DFT results

Q: What does DFT-PBEsol give for Nb2VIr5 in Amm2?
A: The bulk modulus is 310 GPa.